InGaZnO$_{4}$ glass, reaction Ga-O + H2 → Ga-H + H-O of one molecule with one Ga-O bond, at one 2.01 Å bond picked as typical, with the attacked Ga bonded to 5 O, and the leaving O to 2 Ga and 2 Zn at angles of 89°, 106° and 126° to the bond, at the transition state by r2SCAN+rVV10 (remark: a learned potential made the glass; other bonds change too; reducing the cations instead may be far more favourable) -> q$_{Bader}$(attacked Ga) 1.87 e, q$_{Bader}$(leaving O) -1.26 e, Bader charge on the attacking H atom of the molecule -0.24 e, QTAIM charge of the transferred H atom 0.23 e